Task: estimate the r2SCAN ΔSCF on r2SCAN+rVV10 geometries result for a surface Ti atom (bonded to 5 O, and to F of the adsorbate; 2.2 Å below the adsorbate-free surface's top heavy atom) beside reacted F2 (split into 2 × F (on Ti)) on chlorinated rutile TiO2(110), with 2.6 terminal Cl and 2.6 bridging Cl per nm² (coverage 0.87 per nm²) (remark: its lab check passed, but had no case like this; its calibration, in a metal, may not carry over; other products may be lower; less sure, as electrons probably drifted into a level that the hole pulls down; less sure for a transition metal in a compound).
Answer: core-level Ti 2p3/2 binding energy (from the vacuum level of the adsorbate-free surface, calibrated to one measured line) 464.79 eV